Calculated properties

Calculations on Sr2Sc4S5O3 (space group Amm2) with DFT (PBEsol) yield a volume of 18 Å³/atom. Calculations on Ta2W2VC5 (space group I4/mmm) with r2SCAN meta-GGA yield a volume of 10 Å³/atom. Calculations on HfTa2NbC4 (space group R3m) with DFT (PBEsol) yield a volume of 11 Å³/atom. With MACE-MPA-0 (machine-learned potential), we obtain for KLuO2 (space group P63/mmc) a volume of 16 Å³/atom. Calculations on Zr8Ga4B3C (space group R-3m) with r2SCAN meta-GGA yield a volume of 18 Å³/atom. With r2SCAN meta-GGA, we obtain for V3WIr4 (space group Imm2) a volume of 14 Å³/atom. Calculations on Ag3Te (space group I4/mmm) with DFT (PBEsol) yield a volume of 19 Å³/atom. Calculations on Nb3Cr (space group C2/m) with DFT (PBEsol) yield a volume of 16 Å³/atom. With r2SCAN meta-GGA, we obtain for CsAuS (space group Cmcm) a volume of 34 Å³/atom. With PET-OMAD-S+D3(BJ) (machine-learned potential), we obtain for AlS (aluminum monosulfide) (space group C2/m) a volume of 20 Å³/atom. With SevenNet-l3i5 (machine-learned potential), we obtain for Bi4S3OTe2 (space group C222) a volume of 26 Å³/atom. With r2SCAN meta-GGA, we obtain for Ta3Ru (space group P4/mmm) a volume of 17 Å³/atom.